formula	space group	system	theory	result
Pt on 3-plane MgS on Si(110)	-	-	LDA	electron injection barrier 1.28 eV; log10 of the midgap density of states 12.71 per eV and cm²; interface separation work (W_sep) 1.51 J m-2; pinning factor S 0.20
SrAlGeH	R-3m	-	hybrid DFT (HSE06)	computed minimum vertical gap between the valence and conduction bands 0.83 eV
SiO2 (CFI framework, T = 370 K, p = 1 bar)	-	binary SF6/N2, feed y_SF6 = 10%, p_des = 0.02 bar	PBE-D4	share released 29.9 %
ZrO2: monoclinic ZrO2 with 1 C added and 3 O removed, in charge state −1, structure dcf59b	-	-	PBEsol	total energy change from the initial state -0.37 eV